Computed values

formula  space group  theory  remark  highest phonon wavenumber at q = 0 (without LO–TO splitting) [1/cm]
InGa5PSb5  P3m1, trigonal  DFT-PBEsol  without LO-TO splitting  330